| Crystal | Symmetry | Case | Theory | Result | experimental value |
|---|---|---|---|---|---|
| orthorhombic Al3 As4 B3 P2 | No. 38 | - | PBE+D3(BJ) | density 3.300 g/cm³; mean distance to the nearest neighbour 2.069 Å; lattice constant a 6.821 Å; lattice constant b 3.579 Å; lattice constant c 19.58 Å | - |
| Cu | I4/mmm | at 9 GPa | PBEsol | density 9.775 g/cm³; mean distance to the nearest neighbour 2.413 Å; shortest distance from Cu to another atom 2.413 Å | Cu (phase not stated) at ambient pressure: density = 8.96 g/cm³ (cubic) |
| cubic Ag2 Mn1 Sn1 | No. 225 | - | PBE | density 8.599 g/cm³; mean distance to the nearest neighbour 2.901 Å; lattice constant a 6.700 Å; mean distance from the Ag site to its 8 nearest neighbours 2.901 Å | - |
| CaFe2HfO6 | R32 | - | PBEsol | density 6.965 g/cm³; mean distance to the nearest neighbour 1.962 Å; lattice constant a 5.327 Å; lattice constant c 12.41 Å; mean distance from the Ca site to its 12 nearest neighbours 2.660 Å | - |
| monoclinic Al6 S1 Se5 | No. 8 | - | PBE+D3(BJ) | density 3.393 g/cm³; mean distance to the nearest neighbour 2.417 Å; lattice constant a 16.33 Å; lattice constant b 3.703 Å; lattice constant c 11.78 Å; β of the conventional cell 126.0 ° | - |
| monoclinic In4 S1 Sb2 Te8 | No. 12 | - | r²SCAN+rVV10 | density 6.238 g/cm³; mean distance to the nearest neighbour 2.860 Å; lattice constant a 20.59 Å; lattice constant b 4.203 Å; lattice constant c 14.06 Å; β of the conventional cell 129.8 ° | - |
| trigonal Al2 C4 Ti3 W3 | No. 164 | - | PBEsol | density 9.113 g/cm³; mean distance to the nearest neighbour 2.215 Å; lattice constant a 3.002 Å; lattice constant c 18.61 Å; mean distance from the W site to its first shell of neighbours 2.141 Å | - |
| rock-salt AlAs | Fm-3m | +3% biaxial strain in the (001) plane | PBEsol | density 4.463 g/cm³; mean distance to the nearest neighbour 2.592 Å; shortest distance from As to its first shell of neighbours 2.592 Å; longest distance from As to its first shell of neighbours 2.704 Å; strain normal to the (001) plane -1.273 % | unstrained AlAs (zincblende, F-43m): density = 3.76 g/cm³ (calculated from lattice parameter) |
| tetragonal Pb2ZrTiO6 (PZT 50/50) | No. 123 | - | PBE | density 7.903 g/cm³; mean distance to the nearest neighbour 2.163 Å; lattice constant a 4.101 Å; lattice constant c 8.114 Å; mean distance from the Zr site to its 6 nearest neighbours 2.078 Å | - |
| tetragonal MnSe (manganese(II) selenide) | No. 129 | - | rev-vdW-DF2 | density 6.030 g/cm³; mean distance to the nearest neighbour 2.374 Å; lattice constant a 3.564 Å; lattice constant c 5.807 Å; mean distance from the Mn site to its 8 nearest neighbours 2.447 Å | MnSe (Fm-3m): density = 5.55 g/cm³ (288 K) |
| L11 CoPt | - | - | PBE | density 15.50 g/cm³; mean distance to the nearest neighbour 2.659 Å; lattice constant a 2.701 Å; lattice constant c 12.92 Å; shortest distance from Pt to another atom 2.659 Å | CoPt (P4/mmm): density = 15.7 g/cm³ (permanent-magnet alloy, 76.7 wt% Pt) |
| tetragonal O6 Ru1 Sr2 Ti1 | No. 87 | - | PBE | density 5.673 g/cm³; mean distance to the nearest neighbour 2.111 Å; lattice constant a 5.573 Å; lattice constant c 7.921 Å; mean distance from the Ti site to its 6 nearest neighbours 1.968 Å | - |